InGaZnO₄ in the amorphous phase, O atom (bonded to 1 In, 1 Ga and 1 Zn; 2.96 Å from the defect) at interstitial H (charge -1; as a hydroxyl; nearest metals Zn at 2.1 Å, Ga at 2.4 Å, In at 2.5 Å, Zn at 2.6 Å and Zn at 2.7 Å) by DFT-r2SCAN (remark: not checked against measurements; a learned potential made the glass; metals trap two of the electrons, and in HSE06 such forms are almost never as stable as charge +1; includes a lasting rearrangement of the glass; without the cell's charged background, about 0.2 eV higher per unit of positive charge; with the core hole its sign may differ) => initial-state O 1s binding-energy shift (relative to its element's mean in the defect-free film) 0.14 eV, initial-state O 1s binding-energy shift (relative to the same atom without the defect) 0.31 eV